With r²SCAN+D3(BJ), we obtain for ZrTi4Se10 (P-3m1) an E_f of -1.34 eV per atom.
Calculations on Cu2B2S3Se (C2) (C2 ordered phase, 42% dissimilar pairs) with PET-OMAD-S (machine-learned potential) yield an E_f of -0.35 eV per atom.
With DFT (r2SCAN), we obtain for cubic mercuric telluride (F-43m) an E_f of -0.19 eV per atom. In experiments on it, the formation enthalpy is -7.6 kcal/mol (298 K).
With DFT (r2SCAN), we obtain for CoMn3V2 (R-3m) (remark: doubtful: a missing or small moment may come from starting with too little spin, or none) an E_f of 0.15 eV per atom.
With AM05, we obtain for PbAgLa (P6_3mc) an E_f of -0.49 eV per atom.
With PET-MAD-S 1.6 (machine-learned potential), we obtain for AlB4N3As2 (R3m) an E_f of -0.27 eV per atom.
Calculations on Gd2HgPtAl8Ge4 (C2/m) with SevenNet-l3i5 (machine-learned potential) yield an E_f of -0.46 eV per atom.
Calculations on Al6CuRh2Pt3 (Cmmm) with PET-OMat-S (machine-learned potential) yield an E_f of -0.88 eV per atom.
With BEEF-vdW, we obtain for GaZn4Cu5 (P4/mmm) (remark: doubtful: it includes the strain energy of another functional's geometry) an E_f of -0.04 eV per atom.
Calculations on GaAg2Au2 (Cmcm) with DFT-PBEsol yield an E_f of -0.07 eV per atom.
With DFT-PBEsol, we obtain for Cu4AgDy (F-43m) an E_f of -0.22 eV per atom.
With r²SCAN-L, we obtain for PdMn3Nb2 (P6_3/mmc) (remark: doubtful: it includes the strain energy of another functional's geometry) an E_f of -0.08 eV per atom.